Simulation summary

gas-phase reaction Zr(NEtMe)4 → ZrH(NEtMe)3 + MeN=CHMe by transition-state theory on PBE0-D3(BJ) (remark: not checked against measurements; the saddle lies below the separated products) → log10 of the high-pressure rate constant in s⁻¹ (200 °C) -5.3, log10 of the high-pressure rate constant in s⁻¹ (300 °C) -2.1, log10 of the high-pressure rate constant in s⁻¹ (400 °C) 0.2